First-principles data

Sr$_{4}$Cu$_{2}$Al$_{3}$(010) (C2/m) (film thickness 4.0 Å) was studied in optPBE-vdW, where its calculated bandgap equals 0.0 eV.